Q: What does RPBE give for the (11-20) surface of InAl2P2As in P3m1 (4.0 Å film)?
A: The electron affinity is 3.58 eV.

Task: estimate the PBEsol result for the (100) surface of Ag2S in Cmcm (7.0 Å film).
Answer: electron affinity 4.32 eV
As measured, Ag2S (P21/c) has an electron affinity of 3.66 eV.